DFT results

With PET-OMAD-S (machine-learned potential), we obtain for a neutral Te monovacancy in tetragonal Ti₄BTe₂ (I4/m) (28-atom host supercell, chemical potentials taken from the elemental phases) a formation energy of 3.5 eV.

With PBEsol, we obtain for the (100) surface of TiTa (P4/nmm) (8.2 Å film) a work function of 3.6 eV.

Calculations on a neutral Si monovacancy (8-fold site) in hexagonal Nb₅Si₄ (P6₃/mcm) (supercell of 36 atoms, under niobium-rich conditions) with r²SCAN+SOC (remark: doubtful: it includes the strain energy of another functional's geometry) yield a formation energy of -1.5 eV.

With HISS, we obtain for a neutral Te-on-Se antisite defect (site 1 of 2) in orthorhombic ordered CdS₀.₂₅Se₀.₅Te₀.₂₅ (Pma2) (cell size N_atoms = 32) a computed widest gap near the Fermi level of 1.692 eV and a computed gap between filled and empty levels of 1.692 eV.

Calculations on a sheet of GeAsSe (C2/m) (2 layers) with HISS yield a computed band gap of 1.5 eV.

With PET-OMat-S (machine-learned potential), we obtain for MoRu6Co3 (P3m1) a shear modulus (Hill average) of 131.7 GPa, a Young's modulus (Hill average) of 334.0 GPa, an elastic constant C11 of 426.6 GPa, an elastic constant C12 of 152.9 GPa, an elastic constant C13 of 140.3 GPa and an elastic constant C33 of 437.6 GPa.

With r2SCAN, we obtain for the (001) facet of orthorhombic KInSe (Cmcm) (13.0 Å thick layer) a mean distance to the nearest neighbour of 2.928 Å, a distance between the film's outermost nuclei of 10.95 Å and a shortest distance between two atoms of 2.725 Å.

Calculations on Zn substituting for Pt in Pt2Al3 (P-3m1) (3.57% Zn) with r²SCAN+SOC yield a density of states within about 0.4 eV of the Fermi level of 0.168 states/eV per atom.

Calculations on Mg substituting for Mn in PtMn (P4/mmm) (1 in 16) with PBEsol yield a substitution energy of -0.5 eV.

Calculations on the (010) facet of monoclinic Rb₃LaCl₆ (C2/m) (12.0 Å thick layer) with TM yield an ionization potential of 7.1 eV.

Calculations on tetragonal PtNi₅ (P4/mmm) with r²SCAN+rVV10 yield a net magnetic moment of 0.7 μB per atom.

With rev-vdW-DF2, we obtain for a 2D sheet of rhombohedral PtSe₂ (R-3m) (1 layer thick) an electron affinity of 4.6 eV.

With HISS+SOC, we obtain for the (110) facet of CaIrO3-type MgGeO₃ (8.1 Å thick layer) an electron affinity of 3.1 eV.

With PBEsol, we obtain for the (001) facet of tetragonal Rb₂CoF₄ (I4/mmm) (6.8 Å thick layer) a density of states within about 0.2 eV of the Fermi level of 0.756 states/eV per atom, a spin polarisation near the Fermi level of -100 % and a largest spin moment on one atom of 2.611 μB.

With PBEsol, we obtain for a (10-10)-oriented slab of ScZr₂N₃ (slab thickness ca. 11 Å, Miller indices {211} referred to the underlying cubic lattice) a work function of 4.0 eV.

Calculations on a neutral Ca-on-Mn antisite in Ca2MnWN4 (Pmn21) (32-atom cell) with PBEsol+DMFT yield a largest lasting moment of a d shell in the paramagnet of 4.699 μB and a largest instantaneous moment of a d shell of 4.733 μB.